| Formula | Space group | System | Method | Remark | Binding energy (positive for attraction) [eV] |
|---|---|---|---|---|---|
| Mo | Im-3m | C-H interstitial pair, 108-site supercell, C–H distance 2.05 Å, 3 shared host neighbors, C coordinated by 6 Mo and H by 4 Mo | RPBE on rescaled r²SCAN geometries | not checked against measurements; the interaction reaches far, so further shells and periodic images may matter | -0.301 |
| Ru | P63/mmc | pair of substitutional tantalum (replacing ruthenium) and interstitial carbon atoms, 96-site supercell, pair separation 3.60 Å, 2 common host neighbors, C coordinated by 6 Ru | RPBE on rescaled r²SCAN geometries | not checked against measurements | 0.085 |